DFT results

With rev-vdW-DF2, we obtain for the C2H2 + O → CHC + OH reaction with all species adsorbed on Ir(100) a C–H distance in the transition state, breaking bond of 1.39 angstrom, a H···O distance in the TS geometry (bond making) of 1.30 angstrom, a ν‡ (magnitude of the imaginary frequency, fixed slab) of 1622 cm-1, a net QTAIM charge on the adsorbate in the transition state of -0.99 e and a ΔZPE‡ (forward) of -0.13 eV.